DFT results

With DFT-HSE06, we obtain for the (001) face of orthorhombic zirconium copper silicide (Zr₂CuSi₄) in Cmcm (3.7 Å thick film) a N(E) within ~0.2 eV of EF of 0.341 states/eV per atom.

With WC, we obtain for tetragonal intermetallic Nb₅Mn₄Ru in P4/mmm a N(E) within ~0.2 eV of EF of 0.541 states/eV per atom.

With r²SCAN+SOC, we obtain for the (0001) surface of Hf6In2N in P-3m1 (20.4 Å film) a N(E) within ~0.2 eV of EF of 0.973 states/eV per atom.

Calculations on a (100) film of Fe10Si (about 10 Å thick) with DFT-r2SCAN yield a N(E) within ~0.2 eV of EF of 0.659 states/eV per atom, a DOS spin polarization near EF of -52.33 % and a max. atomic spin moment ms of 3.082 μB.

Calculations on Sc2Ru3Al in Cmmm with DFT (LDA) yield a N(E) within ~0.2 eV of EF of 0.877 states/eV per atom.

Calculations on the (001) face of monoclinic intermetallic Hf₂RuAu₆ in C2/m (12.4 Å thick film) with optB88-vdW yield a N(E) within ~0.2 eV of EF of 0.379 states/eV per atom.

Calculations on the (101) face of tetragonal intermetallic V₈Ru in I4/mmm (8.4 Å thick film) with DFT-r2SCAN yield a N(E) within ~0.2 eV of EF of 1.179 states/eV per atom.

With DFT-PBEsol, we obtain for the (010) surface of Zr2CoS4 in Cm (7.2 Å film) a N(E) within ~0.2 eV of EF of 0.348 states/eV per atom, a DOS spin polarization near EF of -94.16 % and a max. atomic spin moment ms of 1.579 μB.

With DFT-PBEsol, we obtain for a (101̄1)-oriented slab of aluminum boride (AlB₂) (t ≈ 10 Å, outermost Al atoms replaced with Ti) a N(E) within ~0.2 eV of EF of 0.413 states/eV per atom.

With HSEsol, we obtain for AuCu2Sn4 in R-3m a N(E) within ~0.2 eV of EF of 0.338 states/eV per atom.

Calculations on the (112̄0) face of trigonal intermetallic Ru₂CoNi₃ in P3m1 (5.2 Å thick film) with DFT-r2SCAN yield a N(E) within ~0.2 eV of EF of 1.202 states/eV per atom, a DOS spin polarization near EF of -30.82 % and a max. atomic spin moment ms of 2.075 μB.

With HISS, we obtain for the (100) face of tetragonal scandium aluminum silicide (ScAl₂Si) in I4̄m2 (3.9 Å thick film) a N(E) within ~0.2 eV of EF of 0.556 states/eV per atom.

Calculations on a (110)-oriented slab of yttrium aluminum silicide (YAlSi) (thickness: approx. 7 Å, indexing: ordered cell, substitution: Cd for outermost Al) with SOGGA yield a N(E) within ~0.2 eV of EF of 0.568 states/eV per atom.

Calculations on the (110) face of tetragonal Hf₄CN₃ in P4/mmm (4.5 Å thick film) with DFT-r2SCAN (remark: doubtful) yield a N(E) within ~0.2 eV of EF of 0.448 states/eV per atom.

Calculations on V5Ge in Cmmm with DFT-r2SCAN yield a N(E) within ~0.2 eV of EF of 0.827 states/eV per atom.

Calculations on InPd4Sb3 in Imm2 with DFT-PBEsol yield a N(E) within ~0.2 eV of EF of 0.472 states/eV per atom.

With r²SCAN+SOC, we obtain for the (101̄0) face of hexagonal intermetallic CaCuIn in P6̄2m (6.4 Å thick film) (remark: doubtful) a N(E) within ~0.2 eV of EF of 0.463 states/eV per atom.

Calculations on the (101̄0) face of hexagonal intermetallic Y₃FeAl₃Sn₂ in P6̄2m (18.6 Å thick film) with DFT-PBEsol yield a N(E) within ~0.2 eV of EF of 0.587 states/eV per atom.

With DFT-PBEsol, we obtain for the (112̄0) face of trigonal calcium indium germanide (CaIn₂Ge₂) in P3̄m1 (6.6 Å thick film) a N(E) within ~0.2 eV of EF of 0.334 states/eV per atom.

Calculations on tetragonal nickel germanide (NiGe₄) in P4/nbm with DFT-PBEsol (remark: doubtful) yield a N(E) within ~0.2 eV of EF of 0.357 states/eV per atom.

With rev-vdW-DF2, we obtain for the (100) face of tetragonal intermetallic Sc₂Pd₂Sn in P4/mbm (11.2 Å thick film) a N(E) within ~0.2 eV of EF of 0.581 states/eV per atom.

Calculations on the (110) surface of TiTa2C2 in C2/c (13.3 Å film) with DFT-PBEsol yield a N(E) within ~0.2 eV of EF of 0.498 states/eV per atom.

With DFT-HSE06, we obtain for a (100) film of Co3Pt4Ni2 (about 8 Å thick (on the ordered crystal's own axes)) a N(E) within ~0.2 eV of EF of 0.302 states/eV per atom, a DOS spin polarization near EF of 0.06 % and a max. atomic spin moment ms of 2.406 μB.

With TASK, we obtain for a (001) film of ScHfNi (about 8 Å thick (on the ordered crystal's own axes)) (remark: doubtful: the average over energy may be far from the value at the Fermi level itself, and can even change the other way) a N(E) within ~0.2 eV of EF of 0.803 states/eV per atom.